Computed values

Ti2AlC MAX phase [P63/mmc] by DFT-r2SCAN => a 3.057 Å, unit cell dimension c 13.72 Å; vs experimental value: a = 3.04 Å (Cr2AlC type)
Sr3MgN (strontium magnesium nitride) [Pm-3m, No. 221], O at the N position, 1-in-8 replacement by DFT-r2SCAN => a 5.355 Å, mean dopant-site bond length (CN = 6) 2.728 Å, relative change in volume per atom -0.425 %
Mn-Co-Pd-Ni compound MnCo2PdNi4 [Pmmm, No. 47] by DFT-PBEsol => a 3.515 Å, lattice constant b 3.583 Å, unit cell dimension c 7.084 Å, ρ 9.567 g/cc, avg. NN distance rNN 2.474 Å, average distance from Mn to its 12 nearest neighbors 2.486 Å
Ta2Si (tantalum silicide) [I4/mcm, No. 140], Hf at the Ta position, 1-in-16 replacement by DFT-r2SCAN => a 6.185 Å, unit cell dimension c 5.063 Å, mean dopant-site bond length (CN = 15) 3.034 Å, relative change in volume per atom 0.802 %
Bi3Te4 (bismuth telluride) [Cmmm, No. 65] by DFT-r2SCAN (remark: doubtful: the k-mesh, or the interpolation on it, may be too coarse) => a 9.189 Å, unit cell dimension c 4.448 Å
Ga2AlAs2Sb [P3m1] by DFT-r2SCAN => a 4.113 Å, unit cell dimension c 20.38 Å
CsHSe, (100)-cut slab, around 10 Å in thickness, indices relative to the ordered structure's axes by DFT-PBEsol => a 5.553 Å, lattice constant b 7.384 Å, thickness between the outermost atoms 6.840 Å
B-Ta2O5, Au at the Ta position, 1-in-12 replacement by DFT-r2SCAN => a 12.82 Å, lattice constant b 4.853 Å, unit cell dimension c 5.512 Å, mean dopant-site bond length (CN = 6) 1.993 Å, relative change in volume per atom -0.592 %